BaO6Ta2 (Pbam, No. 55) / DFT (PBEsol) / V/N: 14 A^3/atom
AlGa6InN8 (Cm, No. 8) / GFN1-xTB (tight binding) / V/N: 13 A^3/atom
InO3Sc (C2/m, No. 12) / PET-OMat-S (machine-learned potential) / V/N: 13 A^3/atom
Ti2Nb2Co3Ru (Fmmm) / MACE-MPA-0 (machine-learned potential) (remark: doubtful: it relaxed to a cell whose proportions differ from the given one's by over 8%) / V/N: 14 A^3/atom
Au5W3 (Im-3m, No. 229) / EAM (force field) / V/N: 17 A^3/atom
Br3Cl3Cu2KRb (Cm, No. 8) / DFT (PBEsol) / V/N: 26 A^3/atom
Ga4Se3Te (Cm, No. 8) / r²SCAN+D3(BJ) / V/N: 26 A^3/atom
AlGaO3 (R-3, No. 148) / SevenNet-l3i5 (machine-learned potential) / V/N: 9 A^3/atom